First-principles data

cobalt (Co) (space group P63/mmc), decohesion at a (0001) layer of antimony atoms substituting for cobalt, Sb coverage 4.78 atoms nm⁻² or 1 per 4 primitive 1×1 cells, no net cell charge, cleavage through a 1.98 Å interlayer gap | DFT-PBEsol (remark: not checked against measurements) | relaxed work of separation W_sep (both surfaces combined) 3.38 J m-2
gaseous Ga(CH2tBu)Cl2, name: dichloro(neopentyl)gallium | ωB97M-V//ωB97X-D3(BJ) | contribution of carbon 2p atomic orbitals to the molecular orbital that loses an electron on vertical ionization 53 % | contribution of chlorine 3p atomic orbitals to the molecular orbital that loses an electron on vertical ionization 32 % | contribution of hydrogen 1s atomic orbitals to the molecular orbital that loses an electron on vertical ionization 5 % | rms radius of the orbital vacated by ionization without geometry relaxation 2.4 angstrom